DFT results

[HSE06 at r2SCAN's lattice] beta-silicon carbide, interstitial N atom, 3C polytype, charge +2, C2v symmetry, local vibrational mode: the only one, mainly a stretch of C-N: harmonic wavenumber = 1606 cm^-1
[PBEsol at r2SCAN's lattice] α-quartz silicon dioxide (P3221), complex formed by Hf on the Si site and an interstitial H atom, charge -1, C1 symmetry, local vibrational mode: the 2nd highest of 4: harmonic mode frequency ω (72-site supercell, Brillouin zone sampled at one point) = 1425 cm^-1
[rev-vdW-DF2] β-Si3N4(0001) with 6.0 NH2/nm² and 6.0 NH/nm², band of the bend of NH bonded to two Si (the higher in wavenumber of 2 such; one mode per cell) at the reacting site before the step N-H* + SiMe3Cl → N-SiMe2Cl* + CH4, cell area 1.5 nm² (remark: such values missed their lab check in r2SCAN+rVV10): harmonic wavenumber = 1188 cm^-1
[r2SCAN+rVV10] Si(110) with adsorbed H covering the rest of the surface, band of the antisymmetric Si-H stretch of SiH3 bonded to Si (2 modes per cell) at the reacting site before the step Si2H5* → SiH* + SiH4(g) (at two bonded surface atoms (Si-Si2H5 and Si-H)), cell area 1.3 nm²: intensity-weighted harmonic frequency ΣI_iω_i/ΣI_i = 2219 cm^-1, ν_anh (Morse estimate) = 2142 cm^-1, harmonic vibrational frequency upon H-to-D isotopic substitution = 1603 cm^-1
[rev-vdW-DF2] hydroxylated (0001) surface of α-Al2O3 at a bridging OH coverage of 15.3 nm⁻², band of the bend of OH bonded to two Al (the 3rd highest in wavenumber of 3 such; one mode per cell) at the reacting site after the step O-H* + SiMe3(NMe2) → O-SiMe3* + HNMe2, cell area 1.4 nm² (remark: such values missed their lab check in r2SCAN+rVV10; the product may have lower forms; less sure, as it couples to atoms that were held): harmonic wavenumber = 767 cm^-1
[r2SCAN meta-GGA] monoclinic HfO2 (P21/c), Ba on Hf's site next to Si on Hf's site, charge -2, C1 symmetry, local vibrational mode: the highest of 2, mainly a stretch of O-Si (remark: its lab check passed, but had no case like this): harmonic wavenumber = 896 cm^-1, harmonic LVM frequency ω with ³⁰Si instead of ²⁸Si as the defect Si atom = 893 cm^-1, harmonic vibrational frequency with ¹⁸O substituted for ¹⁶O at an O site 1.67 Å from the defect Si atom = 859 cm^-1
[ωB97X-D3(BJ)] gaseous HfCl3⁻, singlet, anion of: hafnium trichloride: ω_1 (harmonic, 6 modes in ascending order) = 52 cm^-1, ω_2 (harmonic, 6 modes in ascending order) = 54 cm^-1, ω_3 (harmonic, 6 modes in ascending order) = 73 cm^-1, ω_4 (harmonic, 6 modes in ascending order) = 321 cm^-1, ω_5 (harmonic, 6 modes in ascending order) = 328 cm^-1, ω_6 (harmonic, 6 modes in ascending order) = 328 cm^-1
[DFT (PBEsol)] Mo(110) with no preadsorbed species, band of the in-plane vibration of H bonded to three Mo (mixed with the up-and-down vibration of H bonded to three Mo; the higher in wavenumber of 2 such; one mode per cell) at the reacting site before the step Br* + H* → HBr (earlier: HBr dissociates at a bond to H), cell area 1.1 nm² (remark: such values missed their lab check in r2SCAN+rVV10): harmonic wavenumber = 862 cm^-1
[rev-vdW-DF2] Ge(110) with adsorbed H covering the rest of the surface, band of the umbrella of GeH3 bonded to Ge (one mode per cell) at the reacting site after the step GeH4(g) → GeH3* + H* (at two bonded surface atoms (bare Ge and bare Ge)), cell area 1.4 nm² (remark: the product may have lower forms): harmonic wavenumber = 739 cm^-1
[HSE06 at r2SCAN's lattice] beta-Ga2O3 (C2/m), Be on Ga's site next to S on O's site, charge +3, at a 6-fold site of Ga and a 4-fold site of O, C1 but nearly Cs symmetry, local vibrational mode: the 3rd highest of 3 (remark: its lab check passed, but had no case like this; the structure may be metastable in r2SCAN; may lie within the host's longitudinal optical band): harmonic wavenumber = 862 cm^-1
[RPBE at r2SCAN's lattice] hafnon (hafnium orthosilicate), complex formed by Ti on the Hf site and an interstitial H atom, charge +1, C1 symmetry, local vibrational mode: the 2nd highest of 4, a bend or wag of H across its bond to O (remark: may lie within the host's longitudinal optical band): harmonic wavenumber = 1156 cm^-1
[DFT (PBEsol)] (10-10) face of AlN whose topmost Al atoms each carry one NH2 and whose topmost N atoms each carry one H, band of the bend of NH bonded to Al and Si (mixed with the Al-N stretch of NH bonded to Al and Si; symmetric Si-C stretch of CH3 bonded to Si; the lower in wavenumber of 2 such; one mode per cell) at the reacting site after the step N-H* + SiMe3(NMe2) → N-SiMe3* + HNMe2, cell area 0.9 nm² (remark: the product may have lower forms; less sure, as it couples to atoms that were held): harmonic wavenumber = 535 cm^-1
[HSE06 at r2SCAN's lattice] zinc-blende SiGe, native Si interstitial, an ordered alloy, charge +2, Td symmetry, local vibrational mode: the highest of 2 found about its light atoms, mostly of atoms other than the defect's Si, 3-fold degenerate (remark: further local modes may be missing): harmonic mode frequency ω (64-site supercell, Brillouin zone sampled at one point) = 431 cm^-1
[PBEsol at r2SCAN's lattice] rutile titania, complex formed by an interstitial H atom and an interstitial H atom, charge +2, C1 symmetry, local vibrational mode: the highest of 4, mainly a stretch of O-H (remark: the perfect host has unstable modes in r2SCAN): harmonic wavenumber = 3307 cm^-1
[r2SCAN meta-GGA] cubic Y2O3 (Ia-3), Al on Y's site next to interstitial H, charge +1, C1 symmetry, local vibrational mode: the highest of 6, mainly a stretch of O-H (remark: the structure may be metastable in r2SCAN; rough, as the stretch pulls hard on its neighbours): harmonic wavenumber = 3291 cm^-1, harmonic wavenumber with deuterium substituted for the hydrogen atom of the defect = 2401 cm^-1, harmonic vibrational frequency with ¹⁸O substituted for ¹⁶O at an O site 0.98 Å from the defect H atom = 3279 cm^-1
[ωB97X-D3(BJ)] gaseous VO2Br⁺, doublet, cation of: bromodioxovanadium: ω_1 (harmonic, 6 modes in ascending order) = 64 cm^-1, ω_2 (harmonic, 6 modes in ascending order) = 128 cm^-1, ω_3 (harmonic, 6 modes in ascending order) = 250 cm^-1, ω_4 (harmonic, 6 modes in ascending order) = 442 cm^-1, ω_5 (harmonic, 6 modes in ascending order) = 1122 cm^-1, ω_6 (harmonic, 6 modes in ascending order) = 1182 cm^-1
[ωB97X-D3(BJ)] gaseous LuH3⁺, doublet, rearranged, cation of: lutetium trihydride: ω_1 (harmonic, 6 modes in ascending order) = 375 cm^-1, ω_2 (harmonic, 6 modes in ascending order) = 406 cm^-1, ω_3 (harmonic, 6 modes in ascending order) = 683 cm^-1, ω_4 (harmonic, 6 modes in ascending order) = 814 cm^-1, ω_5 (harmonic, 6 modes in ascending order) = 1732 cm^-1, ω_6 (harmonic, 6 modes in ascending order) = 4230 cm^-1
[RPBE at r2SCAN's lattice] cubic calcium fluoride, complex formed by O on the F site and an interstitial H atom, charge 0, C3v symmetry, local vibrational mode: the highest of 2, mainly a stretch of O-H: harmonic wavenumber = 3684 cm^-1
[r2SCAN meta-GGA] wurtzite GaN (P63mc), interstitial H next to interstitial H, charge 0, C3v symmetry, local vibrational mode: the highest of 3, mainly a stretch of H-H: harmonic wavenumber = 4430 cm^-1, harmonic LVM frequency ω after D substitution of both H atoms in the defect = 3134 cm^-1
[ωB97X-D3(BJ)] gaseous CHI⁻, doublet, anion of: iodomethylene: ω_1 (harmonic, 3 modes in ascending order) = 390 cm^-1, ω_2 (harmonic, 3 modes in ascending order) = 1027 cm^-1, ω_3 (harmonic, 3 modes in ascending order) = 2841 cm^-1
[r2SCAN meta-GGA] IGZO (P2/m), complex formed by N on the O site and Si on the Ga site, Ga and Zn ordered in rows, charge +2, C1 symmetry, local vibrational mode: the 3rd highest of 3 (remark: its lab check passed, but had no case like this): harmonic wavenumber = 816 cm^-1, harmonic LVM frequency ω with ³⁰Si instead of ²⁸Si as the defect Si atom = 814 cm^-1, harmonic wavenumber after ¹⁴N → ¹⁵N isotopic substitution at the defect N atom = 810 cm^-1